| Crystal | Symmetry | System | Functional | Remark | log10 of the vacancy concentration per host atom required to trap 50% of the O at 100 °C | log10 of the vacancy concentration per host atom required to trap 50% of the O at 400 °C | log10 of the vacancy concentration per host atom required to trap 50% of the O at 800 °C |
|---|---|---|---|---|---|---|---|
| TiSi | Pnma | O trapped at a vacancy of Si | PBEsol on rescaled r²SCAN geometries | not checked against measurements | -42.8 | -23.8 | -15.0 |
| Al3Sc | Pm-3m | one O atom captured by the Sc monovacancy | RPBE on rescaled r²SCAN geometries | not checked against measurements | -4.2 | -2.7 | -1.9 |